Computed values

| Crystal | Space group | System | Theory | Mean NN distance [Å] | Mean distance between the iridium site and the 6 closest atoms [Å] |
|---|---|---|---|---|---|
| cubic NaIr2 | Fd-3m | on the lattice of NaPt2 | r2SCAN | 2.807 | 2.654 |